Simulation summary

formula; symmetry; functional; E_coh (RPA) [eV per atom]
GaCoFe; P-3m1, no. 164; the RPA on formation and cohesion (on r2SCAN's orbitals); 3.88